{"formula": "L12 Fe3Ni", "sg": "Pm-3m", "xc": "DFT-PBE", "electronic DOS in a window of about ±0.2 eV centered on the Fermi energy [states/eV per atom]": 1.216, "average Fermi velocity [10⁵ m/s]": 2.811, "spin polarization near EF [%]": -58.61, "maximum atom-resolved spin moment [Bohr magnetons]": 2.577}